Simulation summary

P4/nmm BaHCl (001) covered by Pm-3m TbMg (100) | r2SCAN+rVV10 with HSE06 band edges (remark: this method failed a lab check: a barrier's change between two metals on one substrate; 4f levels left out) | electron barrier: 0.45 eV | hole barrier: 3.99 eV
F-43m CdSe (100) grown on F-43m GaSb (100), fit 2 | r2SCAN+rVV10 with dielectric-dependent hybrid r2SCAN band edges | valence offset (film less substrate): -1.35 eV
1L PbI2 supported on As (0001) | r2SCAN+rVV10 | unrelaxed work of separation: 0.185 J/m² | spacing: 3.564 Å | work function of the contact: 4.471 eV | change of vacuum level on adding the sheet: -0.134 eV
RuB2–O-terminated diamond (001) interface | DFT (r2SCAN) | interface energy: -0.11 J/m²
P-4m2 AlGaAs2 (112) [zincblende (110)] grown on Pmc21 AlInN2 (100) [wurtzite (11-20)] | r2SCAN+rVV10 with HSE06 band edges | valence offset (film less substrate): 0.95 eV | conduction offset (film less substrate): 0.19 eV
P63/mmc PdTe (10-10)/P63/mmc WSe2 (0001) stack | r2SCAN+rVV10 | shortest distance across: 3.58 Å | interface dipole: 0.16 eV
LaScO3/KNbO3 on LaScO3(001) | a dielectric-dependent hybrid with spin–orbit coupling | hole barrier from the first layer into the second: -0.278 eV | computed first layer's gap: 6.168 eV | computed second layer's gap: 2.785 eV
P21/c MoO2 (10-1)/P63/mmc SrCuAs (10-10) stack | r2SCAN+rVV10 | shortest distance across: 1.87 Å | interface dipole: 1.09 eV
Imma Zn2SnO4 (101) [spinel (111)] grown on P-3m1 MgO2H2 (0001) | r2SCAN+rVV10 with HSE06 band edges | valence offset (film less substrate): 1.27 eV | conduction offset (film less substrate): -2.46 eV
crystalline Pt on amorphous ZrO2 with 7 O/nm² between them | DFT (r2SCAN) (remark: a learned potential made the glass; this method failed its lab check) | effective work function: 6.584 eV
SrZrxTi1−xO3 (x = 0.75)/CaxPb1−xSnO3 (x = 0.5) heterostructure on SrZr0.75Ti0.25O3(001) | a dielectric-dependent hybrid with spin–orbit coupling | hole barrier from the first layer into the second: -0.948 eV | computed first layer's gap: 4.709 eV | computed second layer's gap: 3.249 eV
R-3m La2GeI2 (0001) covered by Pm-3m Ti3AlN (111) | r2SCAN+rVV10 with HSE06 band edges (remark: this method failed a lab check: a barrier's change between two metals on one substrate) | electron barrier: -0.11 eV | hole barrier: 0.74 eV